DFT results

| crystal | system | theory | result |
|---|---|---|---|
| post-reaction complex of the ligand exchange ZrF4 + SiH2Cl2 → ZrClF3 + SiH2ClF in the gas phase | singlet | ωB97X-D3(BJ) | zirconium–fluorine distance for the bond that the reaction cleaves 2.42 Å; MBO(Zr–F) for the bond broken during the reaction 0.15; silicon–chlorine distance for the bond that the reaction cleaves 3.26 Å; MBO(Si–Cl) for the bond broken during the reaction 0.06; Zr–Cl distance (bond formed in the reaction) 2.38 Å; Zr-Cl Mayer bond order (bond formed by the reaction) 0.92 |
| ligand-exchange intermediate for ZrF4(g) + Al(C2H5)3(g) → Zr(C2H5)F3(g) + Al(C2H5)2F(g) | singlet, with both the old and the new bonds | ωB97X-D3(BJ) | zirconium–fluorine distance for the bond that the reaction cleaves 2.19 Å; MBO(Zr–F) for the bond broken during the reaction 0.34; aluminum–carbon distance for the bond that the reaction cleaves 2.03 Å; MBO(Al–C) for the bond broken during the reaction 0.73; Zr–C distance (bond formed in the reaction) 2.60 Å; Zr-C Mayer bond order (bond formed by the reaction) 0.35 |
| exit-channel complex of the gas-phase ZrF4 + SiH4 → Zr(SiH3)F3 + HF silylation | singlet | ωB97X-D3(BJ) | zirconium–fluorine distance for the bond that the reaction cleaves 2.41 Å; MBO(Zr–F) for the bond broken during the reaction 0.22; hydrogen–silicon distance for the bond that the reaction cleaves 2.38 Å; MBO(H–Si) for the bond broken during the reaction 0.07; Zr–Si distance (bond formed in the reaction) 2.76 Å; Zr-Si Mayer bond order (bond formed by the reaction) 0.82 |
| the gas-phase ligand exchange ZrF4 + Si2H6 → ZrHF3 + SiH3SiH2F | - | ωB97X-D3(BJ) | distance between the Zr and F atoms of the reacting bond in the first reactant 1.90 Å; Mayer's bond order for the reacting zirconium-fluorine bond in the first-listed reactant 0.92; q(Zr) (Hirshfeld, reactant 1) 1.06 e; length of the reacting Si–H bond in the second reactant 1.49 Å; Mayer's bond order for the reacting silicon-hydrogen bond in the second-listed reactant 0.95; Hirshfeld atomic charge of Si at the reaction center in reactant 2 0.2 e |
| gaseous ZrF4 | name: zirconium tetrafluoride | ωB97X-D3(BJ) | center–ligand internuclear distance R(Zr–F) 1.900 Å; narrowest F–Zr–F angle 109 degrees; largest F–Zr–F bond angle 110 degrees |
| gas-phase formation of Zr(HCOO)F3 and HF from ZrF4 and HCOOH by protonolysis | - | ωB97X-D3(BJ) | distance between the Zr and F atoms of the reacting bond in the first reactant 1.90 Å; Mayer's bond order for the reacting zirconium-fluorine bond in the first-listed reactant 0.92; q(Zr) (Hirshfeld, reactant 1) 1.06 e; length of the reacting H–O bond in the second reactant 0.97 Å; Mayer's bond order for the reacting hydrogen-oxygen bond in the second-listed reactant 0.95 |
| post-reaction complex of the ligand exchange ZrF4 + AlCl3 → ZrClF3 + AlCl2F in the gas phase | singlet | ωB97X-D3(BJ) | zirconium–fluorine distance for the bond that the reaction cleaves 2.16 Å; MBO(Zr–F) for the bond broken during the reaction 0.35; aluminum–chlorine distance for the bond that the reaction cleaves 4.39 Å; MBO(Al–Cl) for the bond broken during the reaction 0.00; Zr–Cl distance (bond formed in the reaction) 2.31 Å; Zr-Cl Mayer bond order (bond formed by the reaction) 1.13 |
| the reactant complex of the gas-phase abstraction ZrF4 + H → ZrF3 + HF | doublet | ωB97X-D3(BJ) | zirconium–fluorine distance for the bond that the reaction cleaves 1.90 Å; MBO(Zr–F) for the bond broken during the reaction 0.92; H–F distance (bond formed in the reaction) 3.54 Å; H-F Mayer bond order (bond formed by the reaction) 0.00 |
| post-reaction complex of the ligand exchange ZrF4 + Si2H6 → ZrHF3 + SiH3SiH2F in the gas phase | singlet | ωB97X-D3(BJ) | zirconium–fluorine distance for the bond that the reaction cleaves 2.33 Å; MBO(Zr–F) for the bond broken during the reaction 0.20; silicon–hydrogen distance for the bond that the reaction cleaves 2.59 Å; MBO(Si–H) for the bond broken during the reaction 0.04; Zr–H distance (bond formed in the reaction) 1.88 Å; Zr-H Mayer bond order (bond formed by the reaction) 0.86 |
| gas-phase formation of Zr(SiH3)F3 and HF from ZrF4 and SiH4 by silylation | - | ωB97X-D3(BJ) | distance between the Zr and F atoms of the reacting bond in the first reactant 1.90 Å; Mayer's bond order for the reacting zirconium-fluorine bond in the first-listed reactant 0.92; q(Zr) (Hirshfeld, reactant 1) 1.06 e; length of the reacting H–Si bond in the second reactant 1.48 Å; Mayer's bond order for the reacting hydrogen-silicon bond in the second-listed reactant 0.96 |
| gaseous ZrF4(PMe3) | - | PBE0-D3(BJ) | d(Zr-F), centre to ligand 1.915 Å; d(Zr-P), centre to ligand 2.873 Å; IAO charge on the central Zr 1.85 e; central-atom Zr charge from Bader charge analysis 2.75 e |
| the gas-phase protolysis ZrF4 + HCl → ZrClF3 + HF | - | ωB97X-D3(BJ) | distance between the Zr and F atoms of the reacting bond in the first reactant 1.90 Å; Mayer's bond order for the reacting zirconium-fluorine bond in the first-listed reactant 0.92; q(Zr) (Hirshfeld, reactant 1) 1.06 e; length of the reacting H–Cl bond in the second reactant 1.28 Å; Mayer's bond order for the reacting hydrogen-chlorine bond in the second-listed reactant 0.99 |
| gaseous ZrF(NMe2)⁻ | doublet, anion of: (dimethylamido)fluorozirconium | ωB97X-D3(BJ) | interatomic distance d(Zr-F) 1.966 Å; interatomic distance d(Zr-N) 2.072 Å; angle subtended at Zr by F and N 135 degrees |